Computed values

tricobalt nitride (Co3N) (P6_322) by DFT (PBE) => DOS near EF (about ±0.2 eV) 1.213 states/eV per atom, spin polarisation in the vicinity of the Fermi level -52.89 %, maximum site-projected spin moment 1.012 μB
ZnAuAlO4 (R3m) by DFT (PBEsol) => DOS near EF (about ±0.2 eV) 0.309 states/eV per atom
Sr2NiMoS6 (Fm-3m) by DFT (LDA) => DOS near EF (about ±0.2 eV) 0.781 states/eV per atom
Ti4MoC5 (R-3m), +1.5% strain along [0001], no Poisson relaxation by rev-vdW-DF2 => DOS near EF (about ±0.2 eV) 0.247 states/eV per atom
ordered Sn0.25Si0.25Ge0.5 (P3m1) by DFT (LDA) => DOS near EF (about ±0.2 eV) 0.044 states/eV per atom
GaSbTe3 (R3m) by TPSS => DOS near EF (about ±0.2 eV) 0.319 states/eV per atom
KLaFeBiO6 (F-43m) by DFT (PBEsol) (remark: doubtful) => DOS near EF (about ±0.2 eV) 0.286 states/eV per atom, spin polarisation in the vicinity of the Fermi level -82.49 %
ZrN (F-43m) by optB88-vdW => DOS near EF (about ±0.2 eV) 0.363 states/eV per atom, mean carrier speed at the Fermi energy 6.484 10⁵ m/s
RuCoNiAl (F-43m) by PW91 (remark: doubtful) => DOS near EF (about ±0.2 eV) 0.988 states/eV per atom, spin polarisation in the vicinity of the Fermi level 13.33 %
MoAg (P4/mmm), +2.4% biaxial strain in the (001) plane, other dimensions held by AM05 => DOS near EF (about ±0.2 eV) 0.751 states/eV per atom, mean carrier speed at the Fermi energy 5.615 10⁵ m/s, mean biaxial stress (tension positive) 10.74 GPa
tetraindium tritelluride (In4Te3) (R-3m) by optB88-vdW => DOS near EF (about ±0.2 eV) 0.524 states/eV per atom
Ru2IrAg (C2/m) by DFT (PBE) => DOS near EF (about ±0.2 eV) 1.335 states/eV per atom, mean carrier speed at the Fermi energy 2.997 10⁵ m/s
Ti2CN (R-3m), ε_biax = +3% in the (0001) plane, all other strains zero by RPBE => DOS near EF (about ±0.2 eV) 0.342 states/eV per atom, mean carrier speed at the Fermi energy 5.724 10⁵ m/s
GeInSbTe4, isolated sheet by DFT (PBEsol) => DOS near EF (about ±0.2 eV) 0.396 states/eV per atom
A15 V3Ge (Pm-3n), under biaxial strain of -3% in the (001) plane by DFT (r2SCAN) => DOS near EF (about ±0.2 eV) 1.099 states/eV per atom, strain energy 23.82 meV/atom, mean biaxial stress (tension positive) -10.87 GPa
Zr2Nb3C2N3 (R3m) by r2SCAN+rVV10 => DOS near EF (about ±0.2 eV) 0.327 states/eV per atom
CdCuO2 (P-4m2) by RPBE => DOS near EF (about ±0.2 eV) 0.330 states/eV per atom, mean carrier speed at the Fermi energy 3.722 10⁵ m/s
ordered Cd0.5Hg0.5O (P4/mmm), under biaxial strain of +0.8% in the (001) plane by PBE+D3(BJ) => DOS near EF (about ±0.2 eV) 0.163 states/eV per atom, mean carrier speed at the Fermi energy 3.655 10⁵ m/s
FeB-type YNi, ε_biax = +1.6% in the (001) plane, all other strains zero by DFT (PBE) => DOS near EF (about ±0.2 eV) 0.763 states/eV per atom
NaAgSc2Te2Se2 (P4/mmm) by LAK => DOS near EF (about ±0.2 eV) 0.221 states/eV per atom
MoTaN2 (Pnnm) by WC => DOS near EF (about ±0.2 eV) 0.456 states/eV per atom
ordered Si2.5Ge0.5C2 (Imm2), ε_[010] = -3%, uniaxial by SCAN => DOS near EF (about ±0.2 eV) 0.069 states/eV per atom
NbMoRu6 (P4/mmm), ε_biax = +3% in the (001) plane, all other strains zero by DFT (PBE) => DOS near EF (about ±0.2 eV) 1.173 states/eV per atom, strain energy 44.81 meV/atom, mean biaxial stress (tension positive) 15.94 GPa
Pd3Ni3GeSi2 (P-6), under biaxial strain of +1.6% in the (0001) plane by DFT (r2SCAN) => DOS near EF (about ±0.2 eV) 0.229 states/eV per atom
Fe3Ag3Sb2 (P4mm) by DFT (PBEsol) => DOS near EF (about ±0.2 eV) 0.502 states/eV per atom, spin polarisation in the vicinity of the Fermi level -13.46 %, maximum site-projected spin moment 2.505 μB
TaSnPtS6 (P3m1), -1% uniaxial strain along [1-100] by rev-vdW-DF2 => DOS near EF (about ±0.2 eV) 0.231 states/eV per atom, strain energy 0.879 meV/atom, uniaxial stress (tension positive) -1.343 GPa
LaAl2Ge2 (P-3m1), under biaxial strain of -0.75% in the (0001) plane by DFT (PBE) => DOS near EF (about ±0.2 eV) 0.376 states/eV per atom, strain energy 0.798 meV/atom, mean biaxial stress (tension positive) -0.764 GPa
AuSn (Pnma) by DFT (PBEsol) => DOS near EF (about ±0.2 eV) 0.419 states/eV per atom, m.p. 587.3 K [lab value: AuSn (P63/mmc): melting point 418 °C (thermal analysis)]
fluorite-type nickel disilicide, under biaxial strain of -1% in the (001) plane by DFT (PBE) => DOS near EF (about ±0.2 eV) 0.290 states/eV per atom, mean carrier speed at the Fermi energy 6.640 10⁵ m/s
AgGaSTe (R3m) by SCAN => DOS near EF (about ±0.2 eV) 0.334 states/eV per atom, mean carrier speed at the Fermi energy 6.402 10⁵ m/s
Pd4Pt2Si3 (Amm2) by LDA+SOC => DOS near EF (about ±0.2 eV) 0.202 states/eV per atom
MnCoPt3Pd3 (P-4m2), -1.2% uniaxial strain along [001] by DFT (PBEsol) => DOS near EF (about ±0.2 eV) 1.335 states/eV per atom, spin polarisation in the vicinity of the Fermi level -35.03 %, maximum site-projected spin moment 3.957 μB